Computed values

According to DFT (LDA), a two-dimensional structure of PtSSe (space group R$\bar{3}$m, no. 166) (4-layer stack) has an IP of 5.74 eV.

At the revTPSS level, the (010) surface of HfSiC2 (space group Pmc21) (6.2 Å film) shows an IP of 3.96 eV.

At the DFT-PBEsol level, the (010) facet of orthorhombic BVO (film 11.9 angstroms in thickness) shows an IP of 7.37 eV.

At the hybrid DFT (HSE06) level, the (10$\bar{1}$0) facet of CuCaAs (space group P$\bar{6}$2m, no. 189) (film 17.5 angstroms in thickness) shows an IP of 2.58 eV.

According to DFT-PBEsol, the (110) facet of Cd$_2$MgTe$_3$ (space group Cmc2$_1$, no. 36) (film 9.0 angstroms in thickness) has an IP of 5.60 eV.

According to hybrid DFT (HSE06), a film with its surfaces parallel to the (11$\bar{2}$0) planes of ReCsCl$_6$ (~14 Å thick, indexed on the ordered crystal's axes, outermost Cl replaced by F) has an IP of 7.23 eV.

At the DFT (LDA) level, the (010) surface of HgGeSe (space group P21/m) (4.0 Å film) shows an IP of 5.11 eV.

According to DFT (r2SCAN), the (11-20) surface of CaHSBr (space group P63mc) (4.3 Å film) has an IP of 7.17 eV.

Experiment gives SnO2 (P42/mnm) an ionisation energy of 7.9 eV (valence band maximum relative to vacuum). According to DFT (LDA), the (001) facet of SnO$_2$ (stannic oxide) (space group Fd$\bar{3}$m, no. 227) (film 4.5 angstroms in thickness) has an IP of 6.80 eV.

According to SCAN+rVV10, the (001) surface of β-CsBiS2 (space group P21/c) (3.6 Å film) has an IP of 4.48 eV.

At the TASK level, the (110) facet of Sc$_4$SbBi$_3$ (space group P2/c, no. 13) (film 10.6 angstroms in thickness) shows an IP of 3.99 eV.

At the HSEsol level, a sheet of CrSeI (space group Pmmn) (2 layers) shows an IP of 6.08 eV.

According to HSE12s, the (101) surface of tetragonal YNbO4 (space group I41/a) (9.3 Å film) has an IP of 6.67 eV.

According to r2SCAN+D3(BJ), a two-dimensional structure of GaS$_2$ (space group P$\bar{1}$, no. 2) (2-layer stack) has an IP of 5.34 eV.

At the HISS level, the (100) facet of GaInSSe (space group Pmn2$_1$, no. 31) (film 7.8 angstroms in thickness) shows an IP of 6.20 eV.

At the DFT-PBEsol level, the (100) facet of HgCuSI (space group Pna2$_1$, no. 33) (film 10.6 angstroms in thickness) shows an IP of 5.08 eV.

According to DFT (r2SCAN), the (010) facet of InHg$_2$CuSe$_4$ (space group Cm, no. 8) (film 4.2 angstroms in thickness) has an IP of 5.33 eV.

At the BLYP level, the (11$\bar{2}$0) facet of PbGaIO$_6$ (space group P312, no. 149) (film 7.8 angstroms in thickness) shows an IP of 6.70 eV.

According to r2SCAN+SOC, the (110) facet of SrHN (space group I4mm, no. 107) (film 7.9 angstroms in thickness) (remark: doubtful: this method may have relaxed the cell to another structure than the given one) has an IP of 2.44 eV.

At the HISS level, the (001) facet of InBiS$_3$ (space group Pnma, no. 62) (film 13.0 angstroms in thickness) shows an IP of 6.82 eV.

According to DFT-PBEsol, the (100) facet of Zn$_5$STe$_4$ (space group Imm2, no. 44) (film 4.2 angstroms in thickness) has an IP of 5.52 eV.

At the r2SCAN+rVV10 level, the (010) facet of Ga$_3$NP$_2$ (space group Imm2, no. 44) (film 21.9 angstroms in thickness) shows an IP of 5.50 eV.

According to hybrid DFT (HSE06), the (010) facet of CoSrTeO$_5$ (space group C2/c, no. 15) (film 9.4 angstroms in thickness) has an IP of 5.69 eV.

At the DFT (r2SCAN) level, the (11-20) surface of InSnBr3 (space group R3c) (4.0 Å film) shows an IP of 5.92 eV.